Q: What does r2SCAN+rVV10 give for Ba2SrIn2Sb4 (No. 12)?
A: The DOS(EF) is 0.095 per eV per atom.

Q: What does r2SCAN meta-GGA give for URuH5 (No. 71)?
A: The DOS(EF) is 0.34 per eV per atom.

Task: estimate the r2SCAN meta-GGA result for LaCo5Si3 (Cmcm).
Answer: DOS(EF) 0.40 per eV per atom

Q: What does r2SCAN meta-GGA give for Mg5Pd6Si (No. 65)?
A: The DOS(EF) is 0.37 per eV per atom.

Task: estimate the r2SCAN meta-GGA result for Hf3FeN (Cmcm).
Answer: DOS(EF) 0.57 per eV per atom

Task: estimate the r2SCAN meta-GGA result for Ca3Ni4Ga4 (No. 217).
Answer: DOS(EF) 0.40 per eV per atom

Task: estimate the r2SCAN meta-GGA result for Ag3Zn5 (No. 65).
Answer: DOS(EF) 0.22 per eV per atom

Task: estimate the r2SCAN meta-GGA result for Sc3Zn2Al3 (No. 63).
Answer: DOS(EF) 0.52 per eV per atom

Task: estimate the r2SCAN meta-GGA result for CaPt3Al5 (Pnma).
Answer: DOS(EF) 0.32 per eV per atom

Q: What does r2SCAN meta-GGA give for FeIr2 (No. 8)?
A: The DOS(EF) is 0.70 per eV per atom.

Q: What does r2SCAN meta-GGA give for CsHg2F8 (No. 71)?
A: The DOS(EF) is 0.20 per eV per atom.

Task: estimate the r2SCAN meta-GGA result for Ca2NiZn3Ga4 (No. 115).
Answer: DOS(EF) 0.41 per eV per atom